Computed values

bare h-La2O3(0001), Cl atom (bonded to 2 La of the surface) of reacted SiHCl3 (split into Cl2HSi (on La and O) and Cl (on La)), coverage = 0.83/nm2 / HSE06 ΔSCF on r2SCAN+rVV10 geometries (remark: its lab check passed, but had no case like this; other products may be lower; a little less sure, as it converged slowly) / Cl 2p3/2 binding energy (referenced to the vacuum level of the adsorbate-free surface, calibrated to one measured line) 202.40 eV
hydroxylated monoclinic HfO2(-111), with 2.3 terminal OH and 2.3 bridging OH per nm², Cl atom (in C2H6ClSi; bonded to Si, and to Hf of the surface) of reacted SiMe2Cl2 (split into C2H6ClSi (on Hf and O) and Cl (on Hf)), coverage 0.76 per nm² / PBEsol ΔSCF on r2SCAN+rVV10 geometries (remark: its lab check passed, but had no case like this; other products may be lower) / Cl 2p3/2 binding energy (referenced to the vacuum level of the adsorbate-free surface, calibrated to one measured line) 204.76 eV
α-cristobalite SiO2(101) with 4.9 single silanols per nm², Cl atom (in Cl3HOV; bonded to V; accepting 2 H bonds from O) of the adsorbed product of the step O-H* + VOCl3 → O-VCl3(OH)*, coverage 0.61 per nm² / PBEsol ΔSCF on r2SCAN+rVV10 geometries (remark: its lab check passed, but had no case like this; the product may have lower forms) / Cl 2p3/2 binding energy (referenced to the vacuum level of the adsorbate-free surface, calibrated to one measured line) 203.89 eV
Si(100)-(2×1), with one F on each dimer atom, Cl atom (bonded to Al; Cl-Al 2.07 Å) of intact adsorbed AlCl3, coverage 0.85 per nm² / HSE06 ΔSCF on r2SCAN+rVV10 geometries (remark: its lab check passed, but had no case like this; at best metastable, as a reacted form is lower) / Cl 2p3/2 binding energy (referenced to the vacuum level of the adsorbate-free surface, calibrated to one measured line) 205.16 eV
bare NiAl(110), Cl atom (bonded to W) of intact adsorbed WOCl4, coverage 1.08 per nm² / r2SCAN ΔSCF on r2SCAN+rVV10 geometries (remark: its lab check passed, but had no case like this; partly dissociated, with a bond stretched by over 18%; a charge-transfer final state, so the main line may lie higher) / EB(Cl 2p3/2) (EF = 0, calibrated to one experimental line) 197.78 eV
clean α-Al2O3(0001) slab, Cl atom (in Cl2Si; bonded to Si, and to Al of the surface; Cl-Si 2.17 Å, Cl-surface Al 2.39 Å) of the adsorbed product of the step SiCl3* → SiCl2* + Cl* (earlier: Si2Cl6 dissociates at its bond to SiCl3; SiCl3 = trichlorosilyl), coverage = 0.73/nm2 / HSE06 ΔSCF on r2SCAN+rVV10 geometries (remark: its lab check passed, but had no case like this; the product may have lower forms) / Cl 2p3/2 binding energy (referenced to the vacuum level of the adsorbate-free surface, calibrated to one measured line) 205.97 eV
p(2×2)-O/Ir(111) (0.25 ML, fcc hollow), Cl atom (in Cl3MoO; bonded to Mo, and to Ir of the surface) of reacted MoOCl4 (split into Cl3MoO (on Ir and O) and Cl (on Ir)), coverage = 0.98/nm2 / r2SCAN ΔSCF on r2SCAN+rVV10 geometries (remark: its lab check passed, but had no case like this; other products may be lower) / EB(Cl 2p3/2) (EF = 0, calibrated to one experimental line) 198.06 eV
bare monoclinic ZrO2(-111), Cl atom (in Cl5W; bonded to W; Cl-W 2.27 Å; one of 2 alike) of reacted WCl6 (split into Cl5W (on O and Zr) and Cl (on Zr)), coverage 0.75 per nm² / HSE06 ΔSCF on r2SCAN+rVV10 geometries (remark: its lab check passed, but had no case like this; other products may be lower; less sure, as electrons probably drifted into a level that the hole pulls down) / Cl 2p3/2 binding energy (referenced to the vacuum level of the adsorbate-free surface, calibrated to one measured line) 204.78 eV